monoclinic HfO2(-111) fluorinated to 18.3 F atoms/nm², surface Hf atom (bonded to 4 F and 4 O; 2.2 Å below the adsorbate-free surface's top heavy atom) beside intact adsorbed HNMe2, areal coverage of 0.76 per square nanometer | PBEsol ΔSCF on r²SCAN+rVV10 geometries (remark: its lab check passed, but had no case like this; the surface is metastable, as it has a lower form; a bond of the surface opens; less sure for a transition metal in a compound) | EB(Hf 4f7/2) − EB(substrate Hf 4f7/2): 0.92 eV